First-principles data

crystal; space group; case; theory; remark; a_iso(¹¹⁹Sn) [MHz]; A_dip(¹¹⁹Sn) (A∥ = A_iso + 2A_dip) [MHz]
rutile SnO2; P42/mnm; Ni on Sn's site, charge +1, spin 1/2, about C2v symmetry, nucleus: Sn with 6 O at 2.05 to 2.11 Å, 4.13 Å from the atom with the most spin, mean of 4 alike; PBEsol on HSE06 geometries; the isotropic part lacks core polarization; 18.5; -0.27